First-principles data

| crystal | space group | system | method | remark | formation energy per atom [eV per atom] | observed |
|---|---|---|---|---|---|---|
| IrTi3Si4 | Pm, no. 6 | - | PET-MAD-S 1.6 (machine-learned potential) | - | -0.65 | - |
| Sb4SeS2Te3 | P1, no. 1 | - | PBE+D3(BJ) | - | -0.18 | - |
| GaBAsN | Cm, no. 8 | - | PBEsol | - | -0.21 | - |
| Pd4AuAgSn4 | Pm | - | r2SCAN | - | -0.35 | - |
| WMoS2Te2 | Cm | sheet, 1 layer | PET-OMAD-S+D3(BJ) (machine-learned potential) | - | -0.42 | - |
| Zn3Mg3Hg4S4Te6 | Pm, no. 6 | - | SevenNet-l3i5+D3(BJ) (machine-learned potential) | - | -0.46 | - |
| Al5GaSe3S3 | - | sheet | PET-OMAD-S (machine-learned potential) | - | -0.68 | - |
| CSi5 | C2/m, no. 12 | - | r2SCAN | doubtful: it includes the strain energy of another functional's geometry | 0.27 | - |
| SnPbSi2CGe3 | Pm | - | MACE-MPA-0 (machine-learned potential) | - | 0.33 | - |
| NaLiTaNbO6 | R3 | - | SevenNet-0 (machine-learned potential) | - | -2.57 | - |
| CuPt-ordered GaAs0.5Sb0.5 | - | - | LDA | doubtful: it includes the strain energy of another functional's geometry | -0.18 | - |
| Zn2GeSiN4 | Pc, no. 7 | - | PET-OMAD-S (machine-learned potential) | - | -0.63 | - |
| In3ScC3 | P-6m2, no. 187 | - | PET-OMat-S (machine-learned potential) | - | 0.93 | - |
| ordered Mg0.75Zn0.25S | P4/mmm, no. 123 | - | LDA | - | -1.35 | - |
| Zn6Cd2SeS5Te2 | Cmm2, no. 35 | - | PBE+D3(BJ) | - | -0.68 | - |
| Ag4SrBaAs4 | I41/amd, no. 141 | - | RPBE+D3 | doubtful: it includes the strain energy of another functional's geometry | -0.52 | - |
| MoNbS4 | Cm, no. 8 | - | PBE | doubtful: it includes the strain energy of another functional's geometry | -0.94 | - |
| rutile tin dioxide | P42/mnm, no. 136 | - | PBEsol | - | -1.78 | formation enthalpy -2.006 eV/atom (rutile) |
| In2AgNa3 | Fd-3m, no. 227 | - | PBEsol | - | -0.14 | - |
| 1T-hafnium diselenide | - | - | LDA | - | -1.33 | - |
| ordered W0.5Mo0.5O3 | Amm2, no. 38 | - | vdW-DF2 | doubtful: it includes the strain energy of another functional's geometry | -2.28 | - |
| NiCoSi4 | R-3m, no. 166 | - | r2SCAN | doubtful: it includes the strain energy of another functional's geometry | -0.43 | - |
| Sn2AuPd2 | P3m1, no. 156 | - | WC | doubtful: it includes the strain energy of another functional's geometry | -0.36 | - |
| CoRu3Mo3 | R3m, no. 160 | - | PET-OMat-S (machine-learned potential) | - | 0.17 | - |
| In4CdZnO8 | F-43m, no. 216 | - | MACE-MPA-0 (machine-learned potential) | - | -1.63 | - |
| Ba2PtAuAs2 | P-6m2 | - | r2SCAN | doubtful: it includes the strain energy of another functional's geometry | -1.11 | - |
| BiCs12Sb3 | Pm-3m, no. 221 | - | PBE | - | -0.34 | - |
| GeSiCSn | P3m1 | - | PBE+rVV10L | doubtful: it includes the strain energy of another functional's geometry | 0.38 | - |
| Lu3YO6 | R3, no. 146 | - | LAK | doubtful: it includes the strain energy of another functional's geometry | -3.79 | - |
| CV2 | P-3m1, no. 164 | - | PET-OMat-S (machine-learned potential) | - | -0.52 | CV2 (phase not stated): formation enthalpy -147.5 kJ/mol (298 K) |
| Sn2Ge2S5Se3 | Cm, no. 8 | - | PBE+D3 | doubtful: it includes the strain energy of another functional's geometry | -0.31 | - |
| ordered HfS0.5Se1.5 | P-3m1, no. 164 | - | r2SCAN+D3(BJ) | - | -1.64 | - |